First-principles data

Al3BN4 in P-43m
functional: DFT-r2SCAN
ΔHf: -1.3 eV atom⁻¹

ordered Sn0.625Si0.375 in P-43m
functional: BLYP
ΔHf: 0.2 eV atom⁻¹

Sn3Si8Ge in P31m
functional: DFT-PBEsol
ΔHf: 0.1 eV atom⁻¹

WTa in Ama2
functional: DFT-PBEsol
ΔHf: 0.1 eV atom⁻¹

ordered InP0.5Sb0.5 in R3m
functional: DFT-PBE
remark: doubtful: it includes the strain energy of another functional's geometry
ΔHf: -0.1 eV atom⁻¹

BiSb3Te6 in Cm
functional: r²SCAN+rVV10
remark: doubtful: it includes the strain energy of another functional's geometry
ΔHf: -0.1 eV atom⁻¹

AlIn3Ga4As8 in P3m1
functional: PET-MAD-S 1.6 (machine-learned potential)
ΔHf: -0.4 eV atom⁻¹

BN in F-43m
functional: LAK
remark: doubtful: it includes the strain energy of another functional's geometry
ΔHf: -1.3 eV atom⁻¹
measured: formation enthalpy = -266.1 kJ/mol (cubic (c-BN), 298 K)

half-Heusler TiCoSb in F-43m
functional: DFT-r2SCAN
ΔHf: -0.7 eV atom⁻¹

Bi3SbTeSe5, 2D sheet
functional: DFT (LDA)
ΔHf: -0.2 eV atom⁻¹

YSc2InN4 in I-4m2
functional: DFT-PBEsol
ΔHf: -1.4 eV atom⁻¹

Cd2NF in R-3m
functional: DFT-PBEsol
ΔHf: -0.5 eV atom⁻¹

ordered Sb2Se0.5Te2.5 in Cm
functional: DFT-PBE
ΔHf: -0.1 eV atom⁻¹

SnPbSeTe in I-4m2
functional: DFT-PBE
remark: doubtful: it includes the strain energy of another functional's geometry
ΔHf: -0.4 eV atom⁻¹

TaVMoO8, 2D sheet
functional: r²SCAN+D3(BJ)
ΔHf: -2.3 eV atom⁻¹

NaLiNb2O6 in R3
functional: DFT (LDA)
ΔHf: -2.9 eV atom⁻¹

W2MoSi6 in C2/m
functional: DFT (LDA)
remark: doubtful: it includes the strain energy of another functional's geometry
ΔHf: -0.5 eV atom⁻¹

Cd4TeSe3 in Pm-3m
functional: PET-OMat-S (machine-learned potential)
ΔHf: -0.4 eV atom⁻¹

Au2As3 in C2/m
functional: DFT-r2SCAN
ΔHf: -0.1 eV atom⁻¹

Nb2O5 in Cmcm
functional: SevenNet-0 (machine-learned potential)
ΔHf: -2.5 eV atom⁻¹
measured: Nb2O5 (phase not stated): formation enthalpy = -455.2 kcal/mol, or -2.82 eV/atom (298 K, combustion calorimetry)

ordered Cd0.5Zn0.5S in P3m1
functional: DFT-PBEsol
ΔHf: -0.7 eV atom⁻¹

LaScO3 in C2/m
functional: MACE-MPA-0+D3(BJ) (machine-learned potential)
ΔHf: -3.6 eV atom⁻¹

rock-salt AlN
functional: PET-OMat-S (machine-learned potential)
ΔHf: -1.3 eV atom⁻¹
measured: AlN (P63mc): formation enthalpy = -318 kJ/mol (298.15 K)

Au2AgSn3 in P-6m2
functional: DFT-r2SCAN
ΔHf: -0.1 eV atom⁻¹